dilithium molybdate (Li2MoO4) (space group I-42m, tetragonal); r2SCAN; mass density: 3.10 g/cc; cohesive energy of the solid: 5.14 eV/atom [measured: Li2MoO4 (R-3): density = 3.03 g/cm³ (single crystal)]